DFT results

HSE06 run on C (#227), substitutional Se dopant (SeC), total spin moment of 0 μB in the +2 charge state and 1 μB in the +1 charge state (remark: the carrier changes its orbital on the way; from an extrapolated curve; such barriers missed their lab check, and real ones can be far lower) finished: Eb,n (classical, CC diagram, q = +2 before capture) = 1.88 eV
PBEsol ΔSCF on r2SCAN+rVV10 geometries run on clean monoclinic HfO2(001) surface, Si atom (bonded to 4 Cl, and to 2 O of the surface) of intact adsorbed SiCl4, coverage 0.95 × 10¹⁴ cm⁻² (remark: its lab check passed, but had no case like this; the surface is metastable, as it has a lower form; at best metastable, as a reacted form is lower) finished: Si 2p3/2 BE (vs. E_vac of the adsorbate-free surface, one-point calibration to experiment) = 107.80 eV
HSE06 on r2SCAN geometries run on amorphous Ga-Zn oxide (Ga:Zn = 5:1), O atom (bonded to 2 Ga and 1 Zn at 1.84 to 2.03 Å), defect-free, quenched sample 7 (remark: such values missed their lab check; a learned potential made the glass) finished: oxygen-17 quadrupolar coupling C_Q = -5.66 MHz
HSE06 run on bixbyite Sc2O3, H-Zr pair (H_i–Zr_Sc), global-minimum configuration found for each charge state (remark: the pair may not be bound; not checked against measurements) finished: ε(2−/0) − Ev = 5.48 eV, dε(0/-2)/dP, referenced to the VBM = 20 meV/GPa, pressure derivative of the (0/-2) level depth below the conduction-band minimum = -11 meV/GPa
ωB97X-D3(BJ) run on WH2(CH3)4 + H2 → WH3(CH3)3 + CH4 protolysis transition state in the gas phase, singlet pathway finished: interatomic distance R(H-C) of the incipient bond = 1.48 Å, MBO(H···C) for the bond being formed = 0.31
harmonic transition-state theory on RPBE//rev-vdW-DF2 run on reaction Ti(N(CH3)2)3(Cp)* → Ti(cyclo[CCHCHCHCH])(N(CH3)2)3* + H* on Si/Ti-terminated C54-TiSi2(131) (axes a < b < c) (remark: an adsorbate's ring lies on the surface, and has nearly left its metal; the barrier may be too low, as DFT didn't follow the whole path; the reactant is unbound in this method, so this means little) finished: log10 of the forward rate constant in s⁻¹ at 200 °C = 11.4, log10 of the forward rate constant in s⁻¹ at 300 °C = 11.5, log10 of the forward rate constant in s⁻¹ at 400 °C = 11.7
rev-vdW-DF2 run on β-Si3N4(0001) with 6.0 NH2 and 6.0 NH per nm², band of the wag of NH2 bonded to two Si (one mode per cell) at the reacting site after the step N-H* + MoF6 → N-MoF5* + HF, 1.5 nm² cell (remark: not checked against measurements; other bonds also changed, which the equation doesn't show; the product may have lower forms) finished: infrared intensity per cell for polarization perpendicular to the surface = 12 km/mol
ωB97M-V/SMD//B3LYP-D4 run on Al-N bond breaking by H3PO4(aq) in AlN modeled as an Al(OH)2(H2O)-NH2 cluster, 3 extra explicit H2O, [etchant] = 1 M, incoming ligand coordinates to the metal first (remark: this method missed its lab check; includes the metal's uptake of water; the metal may hold too few waters) finished: Gibbs free energy of the reactant complex relative to the separated reactants at 25 °C = -13.2 kJ mol⁻¹, Gibbs free energy of the first transition state (Al-O bond formation) relative to the separated reactants at 25 °C = 16.4 kJ mol⁻¹, ΔG(separated reactants → intermediate) at 25 °C, with the bond still intact and a new ligand other than water on the metal = -42.8 kJ mol⁻¹, Gibbs energy of the Al–N cleavage/H-transfer transition state TS2 at 25 °C relative to the reactants at infinite separation = 0.6 kJ mol⁻¹, Gibbs energy ΔG of the post-reactive complex relative to the reactants at infinite separation (25 °C) = -39.9 kJ mol⁻¹
ωB97M-V/SMD//B3LYP-D4 run on intermediate state in Al-O bond cleavage by HCl(aq) in Al2O3 modeled as the cluster AlF2(H2O)-OAl(OH)2(H2O), 3 further explicit waters, etchant at 1 mol/L, its parts already together, a path on which the metal first binds the new group; at this point: with the bond whole and a new group other than water on the metal finished: Al-Cl WBO (newly formed bond) = 0.63
r2SCAN+rVV10 run on Tc-doped 2H-WSe2 (P63/mmc) with 4.17% of W sites substituted (6.7×10²⁰ cm⁻³), bulk layered crystal, periodic array of neutral dopants, at the undoped r2SCAN+rVV10 lattice, site symmetry mm2 (remark: not checked against measurements; another form is close in energy, and other methods may prefer it) finished: average bond length around Tc = 2.513 Å, shortest nearest-neighbour bond length at the technetium atom = 2.474 Å, maximum nearest-neighbor (NN) distance d_max of Tc = 2.532 Å, Tc offset from the regular lattice position = 0.15 Å, mag. moment/dopant = 0.99 Bohr magnetons, average distance from the original host atom to its nearest neighbors before substitution = 2.533 Å
r2SCAN+rVV10 on rev-vdW-DF2 geometries run on bare Ni(111), ordered monolayer of the phosphonic acid C11H23O3P (R-PO(OH)2 → RPO3H* + ½ H2, R = undec-10-enyl), 4.81 molecules per nm², 1 per cell (remark: not checked against measurements) finished: grafting energy per molecule from the vapour onto the ungrafted surface (favourable when negative) = -2.68 eV, surface work function prior to functionalisation = 5.02 eV
HSE06 ΔSCF on r2SCAN+rVV10 geometries run on clean GaAs(110), surface Ga atom (bonded to 3 As, and to N of the adsorbate; 0.3 Å below the adsorbate-free surface's top heavy atom; one of 2 alike) beside intact adsorbed Hf(NMe2)4, coverage 0.74 × 10¹⁴ cm⁻² (remark: its lab check passed, but had no case like this; its calibration, in a metal, may not carry over) finished: Ga 2p3/2 BE (vs. E_vac of the adsorbate-free surface, one-point calibration to experiment) = 1121.86 eV
harmonic transition-state theory on r2SCAN+rVV10//rev-vdW-DF2 run on Ir(acac)3* → Ir(acac)2* + acac* step on iridium (111) bearing 3.1 adsorbed C2H5 per nm², 1.61 nm² cell, acac: acetylacetonate (remark: the same calculation in rev-vdW-DF2 missed its lab check on clean surfaces' barriers; any barrier to entering the layer is left out; DFT didn't follow the whole path; may be too fast, as any rise to the separated fragments isn't counted) finished: log10 γ (reaction probability per gas-phase collision with the surface, no blocking by the layer, 300 °C) = -5.4
r2SCAN run on ZrSi2 (Cmcm), C49 structure, axes c < a < b, in shear on (010) along [001], other stresses relaxed finished: energy increase ΔE relative to the unsheared crystal at 1.4% shear strain = 1.1 meV atom⁻¹, energy increase ΔE relative to the unsheared crystal at 3.5% shear strain = 7.0 meV atom⁻¹, energy increase ΔE relative to the unsheared crystal at 7% shear strain = 28.0 meV atom⁻¹, energy increase ΔE relative to the unsheared crystal at 10.5% shear strain = 62.3 meV atom⁻¹, energy increase ΔE relative to the unsheared crystal at 14% shear strain = 108.4 meV atom⁻¹, energy increase ΔE relative to the unsheared crystal at 15.8% shear strain = 134.8 meV atom⁻¹
HSE06 on r2SCAN geometries run on amorphous In-Ga-Zn oxide (In:Ga:Zn = 1:3:2), O atom (bonded to 1 In and 2 Ga; 3.02 Å from the defect) at an O vacancy (charge 0; the missing O was bonded to 2 In and 2 Zn; nearest metals Zn at 1.4 Å, In at 1.8 Å, Zn at 2.3 Å, In at 3.1 Å and Zn at 3.2 Å) (remark: such values missed their lab check; a learned potential made the glass) finished: oxygen-17 quadrupolar coupling C_Q = 6.15 MHz
harmonic transition-state theory on r2SCAN+rVV10//rev-vdW-DF2 run on reaction Ru(PhEt)(chd)* → Ru(cyclo[CH2CHCHCHCHCH])(PhEt)* + H* on Ru(10-15) precovered with 1.2 PhEt per nm², 1.69 nm² cell, PhEt: ethylbenzene, chd: 1,3-cyclohexadiene (remark: the same calculation in rev-vdW-DF2 missed its lab check on clean surfaces' barriers; an adsorbate's ring lies on the surface, and has nearly left its metal; may be too fast, as any rise to the separated fragments isn't counted) finished: log10 of the forward rate constant in s⁻¹ at 200 °C = 10.4, log10 of the forward rate constant in s⁻¹ at 300 °C = 10.9, log10 of the forward rate constant in s⁻¹ at 400 °C = 11.3
PBE0-D3(BJ)//ωB97X-D3(BJ) run on gas-phase ligand-exchange intermediate (reactants NbF5 + In(CH3)3, products Nb(CH3)F4 + In(CH3)2F), singlet, with both the reactant and the product bonds (remark: not checked against measurements) finished: H(298 K) − ΣH(free reactants, 298 K) = -52.6 kJ mol⁻¹
r2SCAN run on 4H-SiC (P63mc), Mg on Si's site next to P on C's site, 4H polytype, charge 0, Cs but nearly C3v symmetry, atom: the defect's Mg, with 4 C and 1 P as neighbours finished: highest single-atom vibrational wavenumber with all other atoms frozen = 451 cm-1, Einstein-oscillator wavenumber ν̃_E for one atom vibrating along its second-stiffest axis in an otherwise rigid lattice = 392 cm-1, Einstein wavenumber along the softest principal axis (all other atoms fixed) = 371 cm-1
HSE06-D3(BJ)//r2SCAN+rVV10 run on α-quartz SiO2(10-10) with a vicinal silanol density of 7.6 nm⁻², etch step (*O)Si(OH)3 + H2O(g) + H2O(g) → *OH + H2O(g) + Si(OH)4(g) (H2O breaking the last Si-O back bond, with a second H2O as the proton's relay; once the site has reacted with 2 H2O), periodic slab with a lateral area of 1.31 nm² (remark: other bonds change too) finished: calculated gap between the highest occupied and lowest unoccupied levels of the thin slab, surface states included, after the step and loss of any gaseous product = 7.44 eV, top of the slab's occupied states relative to vacuum at the end of the step, with any evolved gas removed = -9.07 eV, vacuum-referenced energy of the slab's lowest unoccupied state after reaction and desorption of any volatile product = -1.63 eV
BEEF-vdW on rescaled rev-vdW-DF2 geometries run on Pd in place of one Si atom 1.5 Å below the Si-terminated IrSi(011) surface, axes b < a < c (remark: the same calculation in rev-vdW-DF2 missed its lab check on pure metals; a whole plane shifted sideways, so it may depend on the slab's size) finished: substitutional formation energy E_form (Pd supplied by solid palladium, Si removed to solid silicon) = 2.66 eV
r2SCAN run on amorphous indium zinc oxide with an atomic In:Zn ratio of 1:2, Zn atom (bonded to 4 O at 1.90 to 2.06 Å) (the higher in coupling of 2 such), defect-free, melt-quenched sample 5 (remark: such values missed their lab check; a learned potential made the glass) finished: ⁶⁷Zn quadrupole coupling constant (C_Q) = 23.1 MHz, asymmetry ηQ of the quadrupole coupling tensor = 0.47
rev-vdW-DF2 run on the reaction CHCHCHCHCH* → CHCHCH* + C2H2* on Co/Si-terminated CoSi2(110) (remark: not checked against measurements) finished: ΔrE for separately adsorbed species = -0.95 eV
r2SCAN+rVV10 run on a-Si:H (10% H, H12Si108 cell), reaction Si-H + H2S → Si-SH + H2 of one molecule with one Si-H bond, at one 1.5 Å bond picked as typical, with the attacked Si bonded to 1 H and 3 Si, and the leaving H to 1 Si, with the molecule beside it, before it reacts (remark: a learned potential made the glass; other bonds change too) finished: Bader effective charge of the Si being attacked = 0.65 e, Bader charge q(H) of the leaving atom = -0.62 e, Bader charge of the sulfur from the molecule = -0.06 e, atoms-in-molecules (AIM) net charge of the transferred hydrogen = 0.03 e
detailed balance with unit sticking on optB88-vdW//rev-vdW-DF2 run on HCN adsorbed on Al-terminated NiAl(100) (remark: the same calculation in rev-vdW-DF2 missed its lab check on binding energies) finished: base-10 logarithm of the desorption rate constant in s⁻¹ at 200 °C = -9.2, base-10 logarithm of the desorption rate constant in s⁻¹ at 300 °C = -4.6, base-10 logarithm of the desorption rate constant in s⁻¹ at 400 °C = -1.4